Computed values

At the r2SCAN meta-GGA level, Fe3PtPdNi (space group Pm) shows a DOS within ~0.4 eV of EF of 0.555 states/eV per atom, a spin polarization near the Fermi level of -54.24 % and a largest atomic spin magnetic moment of 3.140 μB.
At the DFT (PBE) level, neutral Pb_{Ge} in PbGe (space group F-43m) (32-atom cell) shows a DOS within ~0.4 eV of EF of 0.183 states/eV per atom.
According to r2SCAN meta-GGA, YbSi (space group Cmcm) has a DOS within ~0.4 eV of EF of 0.340 states/eV per atom.
According to DFT (PBE), NiAu (space group R-3m) (remark: doubtful) has a DOS within ~0.4 eV of EF of 1.136 states/eV per atom and a spin polarization near the Fermi level of -51.48 %.